First-principles data

Calculations on cubic PbNbO3 [Pm-3m, #221] with LDA yield a mean atomic volume of 13.0 Å³/atom.

Calculations on orthorhombic Au2GeSe3 [Cmc2_1, #36] (+1.5% (100) biaxial strain) with rev-vdW-DF2 yield a theoretical min. direct gap of 0.924 eV.

With GGA-PBEsol, we obtain for trigonal Sn6SSeTe4 [P-3m1, #164] a formation energy from the elements of -0.34 eV per atom.

Calculations on orthorhombic BaSrAu3 [Amm2, #38] (at 6 gigapascals) with PBEsol+D3(BJ) yield a D(E) averaged from about 0.2 eV below to about 0.2 eV above EF of 0.443 states/eV per atom.

Calculations on orthorhombic CsNpAgS3 [Cmcm, #63] (+2.4% (001) biaxial strain) with r²SCAN yield a largest local spin magnetic moment μ_spin of 3.181 μB.

Calculations on monoclinic HfZrTiRuN4 [P2/m, #10] (+3% (001) biaxial strain) with GGA-PBEsol yield a mean atomic volume of 10.8 Å³/atom.

With HSE, we obtain for rhombohedral CsRb2Ag3As2 [R-3m, #166] (-1.5% (0001) biaxial strain) a mean atomic volume of 31.2 Å³/atom.

Calculations on body-centered cubic Ag (at 2.5 gigapascals) with LDA yield a D(E) averaged from about 0.2 eV below to about 0.2 eV above EF of 0.266 states/eV per atom and an avg. Fermi velocity vF of 14.09 10⁵ m/s.

Calculations on hexagonal ZrIrSi [P-62m, #189] with r²SCAN yield a formation energy from the elements of -1.17 eV per atom.

With LAK, we obtain for SrAgO2 [P4/mmm] a formation energy from the elements of -1.74 eV per atom.

With r²SCAN, we obtain for monoclinic Cr2ZrS4 [C2/m, #12] (magnetic moments reversed on every other (010) plane) a net magnetic moment μ of 0.00 μB/atom.

With GGA-PBEsol, we obtain for tetragonal Lu3Co2Zn [P4/mmm, #123] (remark: without LO-TO splitting) a highest Γ-point phonon frequency of 176 1/cm.

With PET-OMat-S (machine-learned potential), we obtain for Os4Rh5 [I4/mmm] a lowest Γ-point phonon frequency excluding acoustic modes (imaginary reported as negative) of 104.0 1/cm.

Calculations on B2 InTe (at 6 gigapascals) with LDA yield a D(E) averaged from about 0.2 eV below to about 0.2 eV above EF of 0.599 states/eV per atom and an avg. Fermi velocity vF of 8.775 10⁵ m/s.

Calculations on orthorhombic SnSi3O8 [Immm, #71] (uniaxially strained by -0.75% along [100]) with MACE-MPA-0 (machine-learned potential) yield a mean atomic volume of 9.2 Å³/atom.

With r²SCAN, we obtain for L12 Ni3Sn [Pm-3m] (+2.4% uniaxial strain along [001], other dimensions held) an avg. Fermi velocity vF of 1.498 10⁵ m/s, a total energy per atom referenced to zero strain of 5.472 meV per atom and an axial stress under uniaxial loading (tensile positive) of 6.055 GPa.